Computed values

- ScTi2Si6 in Cmcm, orthorhombic: DFT-r2SCAN formation energy -0.53 eV per atom
- CsSc3Te5 in C2/m, monoclinic: DFT-r2SCAN computed band gap 0.64 eV
- AgCu2TaSe4 in P-42m, tetragonal, H interstitial: r2SCAN, against HSE06's band edges defect's donor level, below the conduction-band bottom 1.38 eV, defect's acceptor level, above the valence-band top 1.22 eV, defect's deepest level, from the nearer band edge 1.14 eV, formation energy of interstitial H⁺ at the valence-band top 1.25 eV
- ZrTaVIr3Sn2Bi in Cm, (011) surface: DFT-r2SCAN (remark: may be polar) surface energy 1.74 J/m²
- orthorhombic LaInO3(121) surface: DFT-r2SCAN adsorption energy of whole H2 in r2SCAN -0.13 eV
- ZnNi9O10 in P-1, triclinic: a search for hops corrected in HSE06 (with a learned potential, which alone relaxed some or all structures) (remark: here with no correction for the supercell's size) migration barrier for O by vacancies along the easiest path, by HSE06 2.27 eV
- Hg2ScIn3Sn2S12 in Imm2, orthorhombic: r2SCAN+rVV10 formation energy -0.76 eV per atom
- ErScNi(010) surface in Pnma, orthorhombic, nonmagnetic calculation: DFT-r2SCAN work function 3.26 eV